Hf3Co2Ir2Si5 (Pmm2, orthorhombic) was studied in DFT (r2SCAN), where its calculated bandgap energy equals 0.0 eV.